CrAs2 [Pnn2], neutral copper interstitial, periodic cell with 36 atoms / DFT (PBEsol) (remark: doubtful: the moment doesn't fit the electron count, so bands are partly filled on this k-mesh) / net spin moment of the cell 0.589 μB / largest spin moment on one atom 2.072 μB